compound, space group, system, method, remark, result
15R-SiC, -, -, DFT (r2SCAN), signs depend on the cell's orientation, Pockels tensor component r51 0.29 pm/V; Pockels tensor component r33 -0.21 pm/V; Pockels tensor component r22 -0.09 pm/V
ErSi on InAlP2(001), -, -, DFT (r2SCAN), -, interfacial energy γ -0.98 J m-2
Ba1 Cr1 P2 Ru1, "I4̄m2, No. 119", -, r²SCAN+SOC, -, Cr orbital magnetic moment (spin quantization axis along c) 0.017 μ_B; orbital moment of Cr for a-axis magnetisation 0.006 μ_B
CaBi2O4, C2/m, "interstitial Bi, in the growth that favours it most", r²SCAN with HSE06 band edges, further charges may be stable, defect formation enthalpy with the Fermi energy at midgap 0.35 eV
La2YMg3Ir2Pt, Amm2, 193Ir Mössbauer spectrum, DFT (r2SCAN), -, quadrupole splitting ΔEQ of Ir 2.82 mm/s; principal component of the electric field gradient at the iridium site 17.1 ×10²¹ V/m²; EFG asymmetry (Ir) 0.65
2D heterostructure MoSeTe/BiClTe, -, -, HSE06 with a spin-orbit shift, -, computed band gap of BiClTe 1.337 eV; computed band gap of MoSeTe 1.592 eV
Hf1 Pt2 Si1, "Cmcm, No. 63", -, DFT (r2SCAN), -, principal component of the electric field gradient at the platinum site -6.61 ×10²¹ V/m²; EFG asymmetry (Pt) 0.97; principal component of the electric field gradient at the hafnium site -4.27 ×10²¹ V/m²; EFG asymmetry (Hf) 0.02; Hf NQCC (absolute value) 348 MHz; highest nuclear quadrupole resonance frequency of hafnium 74.6 MHz
Au1 In2 Y1, "Cmcm, No. 63", -, DFT (r2SCAN), -, principal component of the electric field gradient at the gold site 9.03 ×10²¹ V/m²; EFG asymmetry (Au) 0.61; Au NQCC (absolute value) 119 MHz; highest nuclear quadrupole resonance frequency of gold 63.4 MHz
Al9 Au2 Ba3, "Immm, No. 71", 197Au Mössbauer spectroscopy, DFT (r2SCAN), -, quadrupole splitting ΔEQ of Au 1.80 mm/s; principal component of the electric field gradient at the gold site 16.8 ×10²¹ V/m²; EFG asymmetry (Au) 0.26
Ba3Cr2H12, P-3m1, -, r²SCAN+SOC, -, magnetic anisotropy constant K -0.028 MJ/m³; E_MAE -0.021 meV per magnetic atom
Au1 Ba4 Zn2, "Cmcm, No. 63", -, DFT (r2SCAN), -, principal component of the electric field gradient at the gold site -11.2 ×10²¹ V/m²; EFG asymmetry (Au) 0.03; Au NQCC (absolute value) 149 MHz; highest nuclear quadrupole resonance frequency of gold 74.4 MHz
LaMnNiGe2, I-4m2, -, r²SCAN+SOC, -, La orbital magnetic moment (spin quantization axis along c) -0.003 μ_B; Mn orbital magnetic moment (spin quantization axis along c) 0.009 μ_B; orbital moment of La for a-axis magnetisation 0.002 μ_B; orbital moment of Mn for a-axis magnetisation 0.012 μ_B